Computed values

At the r²SCAN+rVV10//rev-vdW-DF2 level, the reaction Pt(acac)2(g) + 23 O3(g) → Pt(s) + 10 CO2(g) + 23 O2(g) + 7 H2O(g) (acac: acetylacetonate) (remark: this method missed its lab check, putting depositions too far uphill) shows a ΔE_el for the reaction of -89.14 eV, a Gibbs free energy of reaction at 200 °C and 1 bar partial pressure of each gas of -99.89 eV, a Gibbs free energy of reaction at 300 °C and 1 bar partial pressure of each gas of -102.19 eV and a Gibbs free energy of reaction at 400 °C and 1 bar partial pressure of each gas of -104.43 eV.
At the r²SCAN+rVV10//rev-vdW-DF2 level, the reaction Ni(CH2CHCH2)Cp(g) + 3 CH3CH(CH3)OH(g) → Ni(s) + 3 CH3C(CH3)O(g) + 8/3 CH3CHCH2(g) (remark: this method missed its lab check, putting depositions too far uphill) shows a ΔE_el for the reaction of 0.11 eV, a Gibbs free energy of reaction at 200 °C and 1 bar partial pressure of each gas of -1.85 eV, a Gibbs free energy of reaction at 300 °C and 1 bar partial pressure of each gas of -2.21 eV and a Gibbs free energy of reaction at 400 °C and 1 bar partial pressure of each gas of -2.57 eV.
At the r²SCAN+rVV10//rev-vdW-DF2 level, the reaction Ti(CH3)2Cp2(g) + 2 SiHCl3(g) + 18 H2(g) → TiSi2(s) + 12 CH4(g) + 6 HCl(g) (remark: this method missed its lab check, putting depositions too far uphill) shows a ΔE_el for the reaction of -9.70 eV, a Gibbs free energy of reaction at 200 °C and 1 bar partial pressure of each gas of -6.40 eV, a Gibbs free energy of reaction at 300 °C and 1 bar partial pressure of each gas of -6.20 eV and a Gibbs free energy of reaction at 400 °C and 1 bar partial pressure of each gas of -5.95 eV.
According to rev-vdW-DF2, the reaction RuCp2(g) + [AlH(CH3)2]3(g) → RuAl(s) + 2 Al(CH3)3(g) + 2 CpH(g) + 1/2 H2(g) (remark: this method missed its lab check, putting depositions too far uphill) has a ΔE_el for the reaction of 0.05 eV.
At the RPBE//rev-vdW-DF2 level, the reaction WO2Cl2(g) + 8/3 BH3(g) → W(s) + 2/3 BCl3(g) + 2 BH2OH(g) + H2(g) (remark: this method missed its lab check, putting depositions too far uphill) shows a ΔE_el for the reaction of -3.04 eV, a Gibbs free energy of reaction at 200 °C and 1 bar partial pressure of each gas of -2.71 eV, a Gibbs free energy of reaction at 300 °C and 1 bar partial pressure of each gas of -2.68 eV and a Gibbs free energy of reaction at 400 °C and 1 bar partial pressure of each gas of -2.65 eV.
According to RPBE//rev-vdW-DF2, the reaction 13/3 Ni2Al3(s) + Ni(dmap)2(g) → 2/3 Al2O3(s) + 29/3 NiAl(s) + 2 AlN(s) + 4 C(s) + 6 CH4(g) (dmap: 1-dimethylamino-2-propoxide) (remark: this method missed its lab check, putting depositions too far uphill) has a ΔE_el for the reaction of -14.55 eV, a Gibbs free energy of reaction at 200 °C and 1 bar partial pressure of each gas of -18.40 eV, a Gibbs free energy of reaction at 300 °C and 1 bar partial pressure of each gas of -19.07 eV and a Gibbs free energy of reaction at 400 °C and 1 bar partial pressure of each gas of -19.74 eV.
According to optB88-vdW//rev-vdW-DF2, the reaction Ru(cymene)(chd)(g) + 69/4 O2(g) → Ru(s) + 16 CO2(g) + 17/2 H2(g) + 5/2 H2O(g) (chd: 1,3-cyclohexadiene, cymene: p-cymene) (remark: this method missed its lab check, putting depositions too far uphill) has a ΔE_el for the reaction of -68.16 eV, a Gibbs free energy of reaction at 200 °C and 1 bar partial pressure of each gas of -74.20 eV, a Gibbs free energy of reaction at 300 °C and 1 bar partial pressure of each gas of -75.22 eV and a Gibbs free energy of reaction at 400 °C and 1 bar partial pressure of each gas of -76.27 eV.
At the r²SCAN+rVV10//rev-vdW-DF2 level, the reaction CoCp(CO)2(g) + 2 SiH3CH3(g) → CoSi2(s) + CpH(g) + 2 CO(g) + 3/2 H2(g) + 2 CH4(g) (remark: this method missed its lab check, putting depositions too far uphill) shows a ΔE_el for the reaction of -0.46 eV, a Gibbs free energy of reaction at 200 °C and 1 bar partial pressure of each gas of -2.44 eV, a Gibbs free energy of reaction at 300 °C and 1 bar partial pressure of each gas of -2.84 eV and a Gibbs free energy of reaction at 400 °C and 1 bar partial pressure of each gas of -3.24 eV.